Calculated properties

At the harmonic transition-state theory on optB88-vdW//rev-vdW-DF2 level, the reaction Al(N(CH3)2)2* → Al(N(CH3)2)* + N(CH3)2* on Al-terminated Ni2Al3(10-11) (remark: the same calculation in rev-vdW-DF2 missed its lab check on barriers) shows a log10(k_1/s⁻¹), forward step, T = 200 °C of 7.1, a log10(k_1/s⁻¹), forward step, T = 300 °C of 8.3, a log10(k_1/s⁻¹), forward step, T = 400 °C of 9.2 and a log10 k_b (s⁻¹ per site, unit coverages) at 300 °C of 6.8.